Computed values

Formula	Space group	Functional	Remark	Energy of mixing ΔE_mix (reference states: Pt3Ag2 and Pt3Cd2, both in space group R-3m) [meV atom⁻¹]
Pt6Cd3Ag	Pm	WC	doubtful: it includes the strain energy of another functional's geometry	-18.32